Calculated properties

Task: estimate the r2SCAN meta-GGA result for a neutral Mn vacancy in MnNiZn6 [P4/mmm] (32-atom cell).
Answer: average nearest-neighbor outward relaxation at the defect site -0.030 Å and greatest distance moved by any host atom 0.130 Å

Q: What does GAM give for CaSb [P6$_{3}$/mmc, No. 194]?
A: The formation energy is -0.48 eV per atom.

Q: What does DFT (PBEsol) give for Cu$_{10}$In$_{5}$B$_{5}$Se$_{18}$Br$_{2}$ [P1, No. 1] (intermediate defect pair)?
A: The pair interaction energy (negative = attractive) is -0.887 eV.

Task: estimate the r2SCAN meta-GGA result for substitutional Tl on the K site (TlK) in K$_{2}$LiCrF$_{6}$ [Fm$\bar{3}$m, No. 225] (site fraction 1/8).
Answer: lattice parameter a 7.960 Å, average nearest-neighbor distance at the 12-coordinate dopant site 2.866 Å and volumetric strain based on volume per atom 1.317 %